First-principles data

When the Te vacancy in AgTeO3 (space group P2_1/m) is calculated with hybrid DFT (HSE06), the (3-/4-) defect level above the top of the valence band is 2.64 eV and the (3-/4-) defect level below the bottom of the conduction band is 0.05 eV.
When the (001) surface of Cs4MnAs2S8 (space group P-1) (ending in Cs over MnS) is calculated with r2SCAN+rVV10, the surface LUMO depth below the bulk conduction band minimum is 0.27 eV and the direction-averaged surface stress (tensile positive) is -0.2 N/m.
When an As-for-Se substitution in La4N2Se3 (space group C2/c) (site (0.12, 0.13, 0.54), multiplicity 8, Wyckoff letter f) is calculated with r2SCAN+rVV10 with HSE06 band edges, the 0–0 transition energy for electron capture starting from charge state 0 is 1.42 eV, the E_rel (e⁻ capture at q = 0) is 0.46 eV, the average vibrational quantum for electron capture by a centre of charge 0 is 30 meV, the lower bound to the Huang-Rhys S factor for electron capture at a centre in charge state 0 is 15.2, the classical ΔEb for nonradiative electron capture at charge 0 is 0.51 eV and the Eem (radiative e⁻ capture, initial charge 0) is 0.97 eV.
When the (001) surface of AlGa2Sb3 (space group I-4m2) (top layer a half layer of Ga, then Sb and Ga, from the bulk band edges) is calculated with r2SCAN+rVV10, the EA is 3.73 eV.